{"compound": "CdI2-type hafnium disulphide", "system": "silver at an interstitial site", "method": "r2SCAN+rVV10", "shortest Ag–S bond length, q = +1 [Å]": 2.63}